Computed values

Q: What does LDA give for titanium-site indium in rutile O₂Ti (25% In) (remark: doubtful: the moment doesn't fit the electron count, so bands are partly filled on this k-mesh)?
A: The total magnetic moment per cell is 0.580 μB and the maximum local spin moment is 0.097 μB.

Task: estimate the PBEsol result for As₂LaNi₂ (space group Cmme).
Answer: mean density of states in a window of roughly ±0.4 eV centred on E_F 0.478 states/eV per atom

Q: What does LDA give for alpha-ClCs(110) surface (14.4 Å film)?
A: The ionisation energy is 5.52 eV.
Experiment gives ClCs (Pm-3m) an ionisation energy of 7.71 eV (photoelectric threshold).

Q: What does PET-MAD-S 1.6+D3(BJ) (machine-learned potential) give for Ca₂F₆Pb(101̄0) surface (space group P3̄m1) (10.3 Å film)?
A: The surface energy per unit area is 0.83 J m-2.

Task: estimate the PBE result for a neutral manganese-site vacancy in MnS (space group R3̄m) (28-atom cell, Mn-rich).
Answer: defect formation enthalpy ΔH_f 0.95 eV

Q: What does PBEsol give for GeSn(101̄0) surface (space group P6₃mc) (3.7 Å film, hydrogen-capped)?
A: The film thickness t between the outermost non-hydrogen atom centers is 1.196 Å and the minimum pair distance r_min (H atoms omitted) is 2.612 Å.

Q: What does PBEsol give for cadmium-site gallium in CdSe₂Zn (space group R3m) (1 in 7) (remark: doubtful: it includes the strain energy of another functional's geometry)?
A: The substitution energy is 0.78 eV.

Q: What does r2SCAN give for HLi₄N(001) surface (space group I4₁/a) (4.9 Å film) (remark: doubtful)?
A: The min. internuclear distance is 1.846 Å.

Q: What does RPBE give for a neutral native aluminum interstitial in AgAl₃ (space group P4/mmm) (under -1% of biaxial strain in the (001) plane, 32-atom cell)?
A: The mean density of states in a window of roughly ±0.4 eV centred on E_F is 0.306 states/eV per atom.

Task: estimate the PBEsol result for titanium-site scandium in BTi (space group Pnma) (1 in 16).
Answer: mean density of states in a window of roughly ±0.4 eV centred on E_F 0.550 states/eV per atom

Task: estimate the LDA result for a neutral tellurium antisite on the selenium site in NbSe₂Te₂W (space group P6̄m2) (24-atom cell) (remark: doubtful).
Answer: mean density of states in a window of roughly ±0.4 eV centred on E_F 0.502 states/eV per atom

Q: What does LDA give for oxygen-site nitrogen (site 4 of 4) in O₃SiZn (space group Imm2) (16.7% N)?
A: The total magnetic moment per cell is 1 μB and the maximum local spin moment is 0.455 μB.

Q: What does r2SCAN give for the (0001) surface of beta-Ge3N4 (space group P63/m) (7.7 Å film)?
A: The CBM depth below vacuum is 5.03 eV.

Task: estimate the PBEsol result for PbPdRuZn(110) surface (space group P4mm) (9.1 Å film).
Answer: mean density of states in a window of roughly ±0.2 eV centred on E_F 0.571 states/eV per atom

Q: What does rev-vdW-DF2 give for a sheet of β-GaS (space group P63/mmc) (4 layers)?
A: The cleavage energy E_cl is 0.27 J m-2.

Q: What does PBE give for STeZn₂ (space group P4̄m2)?
A: The calculated band-gap energy is 0.88 eV.
When ZnS0.5Te0.5 (alloy) is measured, the band gap is 2.36 eV.

Task: estimate the HSE06@PBE result for MgSSeZn(112̄0) surface (space group P3m1) (10.0 Å film).
Answer: ionisation energy 6.68 eV

Task: estimate the PBEsol result for the (010) surface of ZrTiNbN3 (space group Imm2) (6.6 Å film).
Answer: work function φ 2.68 eV

Q: What does PBEsol give for AlAs₄Ga₃ (space group Pm)?
A: The lattice parameter a is 6.940 Å, the b is 4.015 Å and the unit-cell edge length c is 13.21 Å.

Task: estimate the MACE-MPA-0 (machine-learned potential) result for a neutral phosphorus-site vacancy (next to 1 Al and 3 Ga) in AlGaP₂ (space group P3m1) (36-atom cell, from the pure elements).
Answer: defect formation enthalpy ΔH_f 2.98 eV

Task: estimate the PBE result for ferroelectric LiO₃Ta.
Answer: calculated band-gap energy 3.78 eV
Measurements on it find a band gap of 4.7 eV.

Q: What does vdW-DF-cx give for an ultrathin sheet of Cl₂Zn (space group P4₂/nmc) (1 layer)?
A: The ionisation energy is 7.72 eV.

Q: What does SevenNet-l3i5+D3(BJ) (machine-learned potential) give for the (001) face of baddeleyite (O₂Zr) (10.4 Å film)?
A: The surface energy per unit area is 1.60 J m-2.
In the lab, O2Zr (monoclinic, P21/c) shows a mean surface energy of 2.9 J/m² (surface enthalpy, hydrated surface, averaged over facets, calorimetry on nanoparticles).

Q: What does PBEsol give for B₂CoFe(100) surface (space group Pmn2₁) (4.5 Å film)?
A: The ⟨d_NN⟩ is 1.932 Å, the distance between the top and bottom atomic planes of the slab is 2.939 Å and the min. internuclear distance is 1.799 Å.